Calculated properties

Mg2Ni2Si3 [C2/m] was studied in mBEEF, where its density of states N(E) averaged over approximately EF ± 0.2 eV equals 0.281 states/eV per atom.
Sc2Ti6N [Fm-3m] (-3% uniaxial strain along [001]) was studied in revTPSS, where its density of states N(E) averaged over approximately EF ± 0.2 eV equals 1.276 states/eV per atom.
AgHfNb [I4mm] was studied in r2SCAN, where its density of states N(E) averaged over approximately EF ± 0.2 eV equals 0.610 states/eV per atom, its average vF equals 4.311 10⁵ m/s, its G_Hill equals 32.99 GPa, its Hill Young's modulus EH equals 91.31 GPa, its stiffness matrix element C11 equals 227.1 GPa and its stiffness matrix element C12 equals 62.33 GPa.
ruthenium metal was studied in SCAN, where its density of states N(E) averaged over approximately EF ± 0.2 eV equals 0.757 states/eV per atom and its average vF equals 6.802 10⁵ m/s.
Within vdW-DF-C09, AuIr2Lu2Mg3Y [Amm2] is found to have a density of states N(E) averaged over approximately EF ± 0.2 eV of 0.584 states/eV per atom.
CuZn7 [Fmmm] (-3% biaxial strain in the (010) plane) was studied in r2SCAN+D3(BJ) (remark: doubtful: the k-mesh, or the interpolation on it, may be too coarse), where its density of states N(E) averaged over approximately EF ± 0.2 eV equals 0.272 states/eV per atom.
Within r2SCAN+rVV10, 9R copper is found to have a density of states N(E) averaged over approximately EF ± 0.2 eV of 0.292 states/eV per atom and an average vF of 10.61 10⁵ m/s.
Mo3Pd2 [I4/mmm] was studied in rMS-RPBEl, where its density of states N(E) averaged over approximately EF ± 0.2 eV equals 0.887 states/eV per atom.
Within BEEF-vdW, Pt5Ru [Cmmm] is found to have a density of states N(E) averaged over approximately EF ± 0.2 eV of 1.706 states/eV per atom.
Within LDA, AlHg7 [Fm-3m] is found to have a density of states N(E) averaged over approximately EF ± 0.2 eV of 0.272 states/eV per atom.
L12 Cu3Pt (-3% uniaxial strain along [110]) was studied in r2SCAN+SOC, where its density of states N(E) averaged over approximately EF ± 0.2 eV equals 0.450 states/eV per atom.
Al2Co5In [Cmmm] was studied in r2SCAN, where its density of states N(E) averaged over approximately EF ± 0.2 eV equals 0.347 states/eV per atom, its DOS spin polarization near EF equals 7.44 % and its highest spin magnetic moment among all atomic sites equals 2.156 μ_B.
Within EV93, SnGe [C2/m] (-1.6% biaxial strain in the (001) plane) is found to have a density of states N(E) averaged over approximately EF ± 0.2 eV of 0.010 states/eV per atom.
cobalt distannide [I4/mcm] (+0.8% biaxial strain in the (100) plane) was studied in WC, where its density of states N(E) averaged over approximately EF ± 0.2 eV equals 0.534 states/eV per atom.
rock salt gallium(II) telluride [Fm-3m] was studied in GW (G0W0@PBE), where its density of states N(E) averaged over approximately EF ± 0.2 eV equals 0.401 states/eV per atom and its average vF equals 11.38 10⁵ m/s.
Within MS0, C2TaTi3Tl2 [P3m1] (at 3 GPa) is found to have a density of states N(E) averaged over approximately EF ± 0.2 eV of 0.350 states/eV per atom.
Ga3Pt4Y2Zn [P-4m2] (-1.2% uniaxial strain along [110]) was studied in LDA, where its density of states N(E) averaged over approximately EF ± 0.2 eV equals 0.431 states/eV per atom.
Within HSE06, AlO4W [Cmmm] (+1.5% biaxial strain in the (001) plane) is found to have a density of states N(E) averaged over approximately EF ± 0.2 eV of 0.056 states/eV per atom, a total energy per atom referenced to zero strain of 7.256 meV/atom and an average in-plane stress (tensile positive) of 7.763 GPa.
Ni3PtV2 [P4/mmm] (on the lattice of V2FeNi3) was studied in HSE06, where its density of states N(E) averaged over approximately EF ± 0.2 eV equals 0.672 states/eV per atom.
Al2Ga3N2Sb3 [Cm] (on the lattice of Ga3Al2N2As3) was studied in r2SCAN, where its density of states N(E) averaged over approximately EF ± 0.2 eV equals 0.084 states/eV per atom.
PdNS2F6 [Cmmm] was studied in HSE06+D3(BJ) (remark: doubtful: the k-mesh, or the interpolation on it, may be too coarse), where its density of states N(E) averaged over approximately EF ± 0.2 eV equals 0.064 states/eV per atom.
yttrium hexaboride [Pm-3m] was studied in LDA, where its density of states N(E) averaged over approximately EF ± 0.2 eV equals 0.122 states/eV per atom.
Ca2ReO4 [I4/mmm] (on the lattice of Ca2MnO4) was studied in r2SCAN+rVV10, where its density of states N(E) averaged over approximately EF ± 0.2 eV equals 0.218 states/eV per atom.
Within r2SCAN, CoHf4Ru3 [Pmmm] is found to have a density of states N(E) averaged over approximately EF ± 0.2 eV of 0.362 states/eV per atom, a DOS spin polarization near EF of 44.53 % and a highest spin magnetic moment among all atomic sites of 1.547 μ_B.
Within r2SCAN, C5NbSi3Ti [P3m1] (+1% uniaxial strain along [0001], other dimensions held) is found to have a density of states N(E) averaged over approximately EF ± 0.2 eV of 0.290 states/eV per atom, a total energy per atom referenced to zero strain of 1.329 meV/atom and a σ (uniaxial, tension positive) of 3.917 GPa.
Ga4TaZr [P6/mmm] was studied in rev-vdW-DF2, where its density of states N(E) averaged over approximately EF ± 0.2 eV equals 0.805 states/eV per atom.
Within rMS-RPBEl, SnTi2 [P6_3/mmc] (+3% uniaxial strain along [11-20]) is found to have a density of states N(E) averaged over approximately EF ± 0.2 eV of 0.581 states/eV per atom.
Within revTPSS, BaPdSe3 [P6_3/mmc] is found to have a density of states N(E) averaged over approximately EF ± 0.2 eV of 0.274 states/eV per atom.
Within r2SCAN+D3(BJ), 6R-tantalum(IV) sulfide (-4.5% biaxial strain in the (0001) plane) is found to have a density of states N(E) averaged over approximately EF ± 0.2 eV of 0.518 states/eV per atom, a total energy per atom referenced to zero strain of 68.71 meV/atom and an average in-plane stress (tensile positive) of -13.47 GPa.
Al4CeIrSn2 [P4/mmm] was studied in HSE12s (remark: doubtful: the average over energy may be far from the value at the Fermi level itself, and can even change the other way), where its density of states N(E) averaged over approximately EF ± 0.2 eV equals 0.335 states/eV per atom.
MgPdY [P6_3/mmc] was studied in r2SCAN, where its density of states N(E) averaged over approximately EF ± 0.2 eV equals 0.669 states/eV per atom and its relative energy E_rel (reference: P-62m structure) equals 85.39 meV/atom.
Within r2SCAN, Pd2HfGe2 [I4/mmm] (on the lattice of Co2HfGe2) is found to have a density of states N(E) averaged over approximately EF ± 0.2 eV of 0.439 states/eV per atom.